Calculated properties

According to r²SCAN+rVV10, the reaction O-H* + Ru(EtCp)(dmpd) → O-Ru(dmpd)* + EtCpH (Ru(EtCp)(dmpd) = (2,4-dimethylpentadienyl)(ethylcyclopentadienyl)ruthenium) on amorphous Ta2O5 with 4.7 OH/nm² (A = 1.27 nm² per cell) (remark: this method missed its lab check on barriers; one patch of a glass that a learned potential made; the saddle may be that of another motion; the slab has a lower form) has an E_a from the adsorbed state of 1.45 eV and an E_TS relative to the separated reactants of -0.02 eV.

At the ωB97X-D3(BJ) level, the transition state of the gas-phase abstraction GeH4 + H → GeH3 + H2 (doublet path) shows an imaginary frequency magnitude of 746 1/cm, a Σq_Hirshfeld (atoms of reactant 1) of 0.01 e and a summed atomic spin populations Σρ_spin of the reactant 1 fragment of 0.26.

At the HSE level, a C_N-V_N pair in β-silicon nitride (charge +1, spin 1/2, on the N site with 3 Si at a mean 1.74 Å and the N site with 3 Si at a mean 1.74 Å, about C1 symmetry, nucleus: N with 3 Si at 1.73 to 1.75 Å, 3.09 Å from the atom with the most spin) (remark: this charge is never the stable one) shows a smallest-magnitude principal value of the ¹⁴N hyperfine tensor of 1.58 MHz, a nitrogen-14 hyperfine interaction tensor eigenvalue with the middle absolute value of 1.60 MHz, a ¹⁴N HFC tensor principal value of greatest magnitude of 5.87 MHz and a core-polarization contribution to the ¹⁴N isotropic hyperfine coupling constant of -1.26 MHz.

According to r²SCAN, Ba_Ga in β-gallium(III) oxide (space group C2/m, monoclinic) (at the 4i position with 4 O nearest neighbours at 1.85 Å on average) (remark: this charge state isn't settled) has a nearest-neighbour Ba–O distance, charge state +3 of 2.47 angstrom and a magnitude of the Ba displacement from its lattice site for defect charge +3 of 1.20 angstrom.